DFT results

* TlCdSbS in No. 160: BLYP bulk elastic modulus 34 GPa
* Co₃MnY₂ in No. 166: PET-OMat-S (machine-learned potential) bulk elastic modulus 102 GPa
* CdPd₂MgSr in No. 119: HSE06 hybrid DFT bulk elastic modulus 60 GPa
* Zn₂MgRb₂S₄ in No. 12: SevenNet-0 (machine-learned potential) bulk elastic modulus 30 GPa
* In₃AgAu₂Y₂Ca in No. 44: PET-MAD-S 1.6 (machine-learned potential) bulk elastic modulus 68 GPa
* Cs3VO4 in Imm2: PET-MAD-S 1.6+D3(BJ) (machine-learned potential) bulk elastic modulus 27 GPa
* Hf4Pt3Au in Pm: SevenNet-0 (machine-learned potential) bulk elastic modulus 148 GPa
* Sn2PtS3Se3 in P3m1: MACE-MPA-0+D3(BJ) (machine-learned potential) bulk elastic modulus 41 GPa
* NiCuAl2 in P4/mmm: DFT (PBEsol) bulk elastic modulus 152 GPa
* CoMn₄Ta₅ in No. 123: PET-OMat-S (machine-learned potential) bulk elastic modulus 223 GPa
* Y2S3 in P-3m1: LDA+SOC bulk elastic modulus 77 GPa
* Zn₂Cu₂Sr₃Sb₄ in No. 164: DFT (PBEsol) bulk elastic modulus 51 GPa